Computed values

When Au3CoNi2O6 (C2/m) is calculated with SevenNet-l3i5 (machine-learned potential) (remark: not the ground state; doubtful: the cell and its end members may not have kept one structure), the energy of mixing from AuCoO2 and AuNiO2 in the R-3m structure is -18.41 meV/atom.